First-principles data

| Crystal | Space group | Case | Theory | Remark | Result |
|---|---|---|---|---|---|
| Mg6Ga2N | Fm-3m | - | HSE06 | - | calculated bandgap 0.00 eV |
| Mn$_{2}$Ni$_{3}$Ge | #166 | aluminum on the germanium site (AlGe), 1 in 4 | r2SCAN | - | lattice parameter a 4.818 Å; c-axis length 11.26 Å; doped-site bond distance d$_{avg}$, averaged over the 6 nearest neighbours 2.340 Å; change in average atomic volume -0.196 % |
| In2GaAlN4 | Amm2 | neutral Al vacancy, 32-atom cell, from the pure elements | r2SCAN | doubtful: the cell, or its vacuum, may be too small for this result | formation enthalpy 8.72 eV |
| MgMnHfSe$_{4}$ | #74 | silver on the manganese site (AgMn), 1 in 4 | r2SCAN+rVV10 | doubtful: it includes the strain energy of another functional's geometry | energy of substitution 2.08 eV |
| Cs$_{2}$TiBr$_{5}$I | #107 | neutral vacant cesium site (VCs), 36-atom cell, from the pure elements | GAM | - | formation enthalpy 4.07 eV |
| Hf4CN3 | P4/mmm | (110) surface, 9.1 Å film | r2SCAN+D3(BJ)+SOC | doubtful: it includes the strain energy of another functional's geometry | surface energy γ 2.03 J/m2 |
| TaWSe4 | Pmma | neutral W vacancy, 24-atom cell, from the pure elements | HSE06 | doubtful: it includes the strain energy of another functional's geometry | formation enthalpy 3.75 eV |
| RbClF | #139 | neutral fluorine self-interstitial (F$_\text{i}$), 30-atom cell | B1WC | - | calculated largest eigenvalue gap in the neighborhood of the Fermi level 3.529 eV; calculated occupied-unoccupied gap 0.883 eV; total magnetization of the cell 1 μB; largest single-site spin moment (m$_{max}$) 0.538 μB |